Relaxed structures from a DFT study of C at the Σ17 (530)[001] symmetric tilt grain boundary in bcc W

They can include metastable forms and reference structures, such as a clean host or a free molecule. Learned potentials proposed many of the starting structures, and made any amorphous part.

A slab (CW144), relaxed in r2SCAN with the first 24 atoms held:
145
Lattice="9.507 0 0 4.7535 9.2391 0 0 0 38.44" pbc="T T F"
W 2.661 2.336 17.251
W 5.83 2.336 17.251
W 8.999 2.336 17.251
W 1.019 0.169 17.602
W 4.188 0.169 17.602
W 7.357 0.169 17.602
W 4.591 7.15 18.475
W 7.76 7.15 18.475
W 10.929 7.15 18.475
W 3.037 4.914 18.672
W 6.206 4.914 18.672
W 9.375 4.914 18.672
W 2.245 0.295 19.765
W 5.414 0.295 19.765
W 8.583 0.295 19.765
W 3.799 2.53 19.961
W 6.968 2.53 19.961
W 10.137 2.53 19.961
W 4.98 4.788 20.835
W 8.149 4.788 20.835
W 11.318 4.788 20.835
W 6.623 6.956 21.186
W 9.792 6.956 21.186
W 12.961 6.956 21.186
W 12.251 8.732 6.47
W 6.006 8.914 6.518
W 8.993 8.916 6.518
C 2.744 1.229 6.689
W 4.336 6.743 6.911
W 7.497 6.743 6.936
W 10.658 6.743 6.91
W 5.902 4.545 7.45
W 9.092 4.545 7.448
W 2.742 4.618 7.447
W 1.215 2.324 7.843
W 4.27 2.324 7.844
W 7.499 2.394 7.966
W 5.916 0.194 8.454
W 9.081 0.193 8.456
W 2.746 0.112 8.618
W 5.899 7.217 9.046
W 9.102 7.218 9.045
W 12.254 7.221 9.045
W 4.333 5.034 9.545
W 10.671 5.034 9.545
W 7.504 5.053 9.552
W 2.747 2.859 10.068
W 5.921 2.868 10.085
W 9.082 2.87 10.086
W 1.14 0.712 10.671
W 4.35 0.712 10.672
W 7.498 0.701 10.656
W 4.328 7.769 11.2
W 7.502 7.762 11.226
W 10.675 7.769 11.199
W 5.918 5.593 11.743
W 9.09 5.593 11.742
W 12.257 5.587 11.743
W 4.337 3.426 12.266
W 7.503 3.426 12.262
W 10.671 3.425 12.265
W 2.747 1.262 12.837
W 5.918 1.258 12.836
W 9.082 1.259 12.835
W 5.915 8.314 13.368
W 9.088 8.314 13.369
W 12.255 8.312 13.365
W 4.341 6.147 13.917
W 7.511 6.143 13.922
W 10.679 6.147 13.917
W 2.757 3.967 14.441
W 5.926 3.969 14.442
W 9.097 3.97 14.441
W 1.144 1.806 14.999
W 4.313 1.806 14.999
W 7.482 1.808 14.994
W 7.478 8.845 15.522
W 10.647 8.845 15.525
W 13.816 8.845 15.525
W 5.979 6.7 16.123
W 9.149 6.699 16.124
W 12.317 6.699 16.12
W 4.413 4.498 16.565
W 7.582 4.496 16.568
W 10.75 4.498 16.566
W 5.206 9.117 21.87
W 8.375 9.117 21.87
W 11.544 9.117 21.87
W 2.018 2.081 22.315
W 5.187 2.081 22.315
W 8.356 2.081 22.315
W 3.517 4.226 22.914
W 6.686 4.226 22.914
W 9.855 4.226 22.914
W 5.105 6.426 23.441
W 8.274 6.426 23.441
W 11.443 6.426 23.441
W 6.719 8.588 23.993
W 9.888 8.588 23.993
W 13.057 8.588 23.993
W 3.549 1.529 24.518
W 6.718 1.529 24.518
W 9.887 1.528 24.518
W 1.956 3.696 25.073
W 5.125 3.696 25.073
W 8.294 3.696 25.073
W 3.539 5.878 25.606
W 6.708 5.878 25.606
W 9.878 5.878 25.606
W 5.127 8.043 26.17
W 8.296 8.043 26.171
W 11.465 8.043 26.17
W 1.958 0.974 26.685
W 5.127 0.974 26.685
W 8.296 0.974 26.685
W 3.54 3.155 27.233
W 6.709 3.155 27.233
W 9.878 3.155 27.233
W 5.12 5.321 27.787
W 8.289 5.321 27.787
W 11.458 5.321 27.787
W 6.71 7.484 28.348
W 9.878 7.484 28.348
W 13.047 7.484 28.348
W 0.371 0.426 28.872
W 3.54 0.426 28.872
W 6.709 0.426 28.872
W 1.955 2.596 29.381
W 5.124 2.596 29.381
W 8.293 2.596 29.381
W 3.536 4.798 29.989
W 6.705 4.798 29.989
W 9.874 4.798 29.989
W 5.119 6.989 30.492
W 8.288 6.988 30.492
W 11.457 6.988 30.492
W 6.704 9.156 30.972
W 9.873 9.156 30.972
W 13.042 9.156 30.972
W 3.536 2.094 31.514
W 6.705 2.094 31.514
W 9.874 2.094 31.514
W 5.123 4.109 31.944
W 8.292 4.109 31.944
W 11.461 4.109 31.944
